SnKSb in P6₃mc by r²SCAN -> ΔHf -0.44 eV atom⁻¹
Zn₂CuNi₂La in Cmmm by PBEsol -> ΔHf -0.31 eV atom⁻¹
Fe3As in Cmcm by r²SCAN -> ΔHf -0.04 eV atom⁻¹
Cs3KSnO4 in Cc by r²SCAN -> ΔHf -1.64 eV atom⁻¹
AlGaOs in P3₁12 by HSEsol -> ΔHf -0.51 eV atom⁻¹
TiCl2 in P31m, no spin by HSE06+D3 -> ΔHf -1.71 eV atom⁻¹; vs measured: TiCl2 (P-3m1): formation enthalpy -513.8 kJ/mol (298 K)
PtCo₂ in I4/mmm by r²SCAN -> ΔHf -0.04 eV atom⁻¹
HfSc₃N₄ in Cmmm by r2SCAN+rVV10 -> ΔHf -2.26 eV atom⁻¹
MgLiNaSiS₄ in Pc by r2SCAN+rVV10 -> ΔHf -1.32 eV atom⁻¹
CuAu-type copper indium selenide by r²SCAN -> ΔHf -0.56 eV atom⁻¹; vs measured: CuInSe2 (I-42d): formation enthalpy -200 kJ/mol
WScGdO₆ in Pna2₁ by r²SCAN -> ΔHf -3.25 eV atom⁻¹
K2Li2SrBi2 in R-3m by HSE06+D3 -> ΔHf -0.72 eV atom⁻¹
Pb₂PoTe in Fd3̄m by r2SCAN+rVV10 -> ΔHf -0.41 eV atom⁻¹
ordered CdAs₀.₅P₀.₅ in Pca2₁ by HSE06 -> ΔHf -0.11 eV atom⁻¹
Ru₄ThB₄ in I4₁/acd by r²SCAN -> ΔHf -0.58 eV atom⁻¹
YSbTe₄ in Pccm by optB86b-vdW -> ΔHf -0.64 eV atom⁻¹